La6InAgZn4 in I4/mmm, -2.4% strain applied along the [001] axis
functional: r²SCAN
remark: without LO-TO splitting
highest zone-center phonon frequency: 133 cm⁻¹

Cs2BrIF2 in I4mm
functional: r²SCAN
volume: 32.9 Å³ per atom